Al₈Te₂Se₃S₃ (space group P3m1) by PBE (remark: doubtful: it includes the strain energy of another functional's geometry) => formation energy -0.6 eV/atom
Cd₃SeTe₂ (space group P6₃mc) by r2SCAN (remark: doubtful: it includes the strain energy of another functional's geometry) => formation energy -0.6 eV/atom
InBNSb (space group Cm) by r2SCAN (remark: doubtful: it includes the strain energy of another functional's geometry) => formation energy 0.2 eV/atom
BaZrAl8 (space group C2/m) by PET-OMat-S (machine-learned potential) => formation energy -0.1 eV/atom
Zn₄SSeTe₂ (space group Pm) by r2SCAN (remark: doubtful: it includes the strain energy of another functional's geometry) => formation energy -0.7 eV/atom
GeBi₂S₂Te₂ (space group Cm) by MACE-MPA-0 (machine-learned potential) => formation energy -0.2 eV/atom
CdZn₆Se₃Te₄ (space group R3m) by PBEsol => formation energy -0.5 eV/atom
Eu₃Ir₄Ge₁₆ (space group I4/mmm) by PBE+U => formation energy -0.3 eV/atom
TiO2 (space group P3121) by revPBE => formation energy -3.0 eV/atom; vs experiment: TiO2 (rutile, P42/mnm): formation enthalpy = -942 kJ/mol (298 K)
CsBa₂PCl₂ (space group P6̄m2) by LDA => formation energy -1.8 eV/atom
WReSe2Te2 (space group P3m1) by PBE+D3(BJ) => formation energy -0.1 eV/atom
Sn₂Pb₂Se₃Te (space group P4/mmm) by SevenNet-0 (machine-learned potential) => formation energy -0.4 eV/atom